DFT results

Task: estimate the TASK result for interstitial H near the interface of SiO2 on Si0.5Ge0.5(001) strained to Si (8.4 Å into the Si0.5Ge0.5 from interface 1, bonded to 1 Ge + 1 Si at charge +1, bonded to 1 Si at charge -1) (remark: one site in one model; the same calculation in HSE06 missed its lab check).
Answer: +1/-1 trap level above the Si0.5Ge0.5 valence band edge 0.12 eV